Mn₂Au₃Si (manganese gold silicide) in Fd3̄m / r²SCAN / total magnetic moment per atom: 0.00 μB/atom